{"formula": "TiTa5W4", "sg": "P4/mmm", "xc": "r²SCAN", "states at the Fermi level [per eV per atom]": 0.90}
{"formula": "intermetallic Y3Ni8Zn", "sg": "R3m", "xc": "r²SCAN", "states at the Fermi level [per eV per atom]": 0.62}
{"formula": "HfNi6Ga6", "sg": "Immm", "xc": "r²SCAN", "states at the Fermi level [per eV per atom]": 0.53}
{"formula": "Ca3Pd2Si4 (calcium palladium silicide)", "sg": "C2/m", "xc": "r²SCAN", "states at the Fermi level [per eV per atom]": 0.48}
{"formula": "intermetallic Ca2In8Ga", "sg": "P4/mmm", "xc": "r²SCAN", "states at the Fermi level [per eV per atom]": 0.40}
{"formula": "intermetallic La4NiIn", "sg": "P21/m", "xc": "r²SCAN", "states at the Fermi level [per eV per atom]": 0.87}
{"formula": "intermetallic Mg3MnRh4", "sg": "Pmmm", "xc": "r²SCAN", "states at the Fermi level [per eV per atom]": 0.50}
{"formula": "intermetallic Zr4Ni", "sg": "C2/m", "xc": "r²SCAN", "states at the Fermi level [per eV per atom]": 1.04}
{"formula": "intermetallic CaAu6Sn2", "sg": "P4/mmm", "xc": "r²SCAN", "states at the Fermi level [per eV per atom]": 0.29}
{"formula": "Sn8Sb4Te3", "sg": "C2/m", "xc": "r2SCAN+rVV10", "states at the Fermi level [per eV per atom]": 0.46}
{"formula": "Zr4GeC2", "sg": "Cmcm", "xc": "r²SCAN", "states at the Fermi level [per eV per atom]": 0.43}
{"formula": "intermetallic AcAu2In2", "sg": "I4/mmm", "xc": "r²SCAN", "states at the Fermi level [per eV per atom]": 0.45}
{"formula": "Ge4P3", "sg": "R-3m", "xc": "r2SCAN+rVV10", "states at the Fermi level [per eV per atom]": 0.23}
{"formula": "EuIrAl4Si2", "sg": "P4/mmm", "xc": "r²SCAN", "states at the Fermi level [per eV per atom]": 0.29}
{"formula": "BaCoAgP (barium cobalt silver phosphide)", "sg": "P4/nmm", "xc": "r²SCAN", "states at the Fermi level [per eV per atom]": 0.55}
{"formula": "Zr2BeP", "sg": "P21/m", "xc": "r²SCAN", "states at the Fermi level [per eV per atom]": 0.47}